With r2SCAN linear response, we obtain for Co2 Ge1 Ti1 (Fm3̄m) (transition: Curie) a mean-field T_C from linear-response exchange parameters of 893 K, a Weiss temperature from linear-response exchange parameters of 893 K, an energy width of the spin-wave dispersion from a linear-response (LR) calculation of 1006 meV and a magnon stiffness (linear response) of 825 meV Å².
With r2SCAN linear response, we obtain for full-Heusler Co₂MnGe (transition: Curie) a mean-field T_C from linear-response exchange parameters of 1327 K, a Weiss temperature from linear-response exchange parameters of 1122 K, an energy width of the spin-wave dispersion from a linear-response (LR) calculation of 660 meV and a magnon stiffness (linear response) of 717 meV Å². Experiment gives Co2MnGe (Fm-3m) a spin-wave stiffness of 380 meV Å² (film, 298 K, Brillouin light scattering).
Calculations on Al1 Fe3 Ni4 (I4/mmm) (transition: Curie) with r2SCAN linear response yield a mean-field T_C from linear-response exchange parameters of 1619 K, a Weiss temperature from linear-response exchange parameters of 1552 K, an energy width of the spin-wave dispersion from a linear-response (LR) calculation of 412 meV and a magnon stiffness (linear response) of 514 meV Å².
With r2SCAN linear response, we obtain for fct CoPt (transition: Curie) a mean-field T_C from linear-response exchange parameters of 1327 K, a Weiss temperature from linear-response exchange parameters of 1327 K, an energy width of the spin-wave dispersion from a linear-response (LR) calculation of 582 meV and a magnon stiffness (linear response) of 593 meV Å².
With r2SCAN linear response, we obtain for L12 TiCo₃ (Pm3̄m) (transition: Curie) a mean-field T_C from linear-response exchange parameters of 1032 K, a Weiss temperature from linear-response exchange parameters of 1032 K, an energy width of the spin-wave dispersion from a linear-response (LR) calculation of 750 meV and a magnon stiffness (linear response) of 1143 meV Å².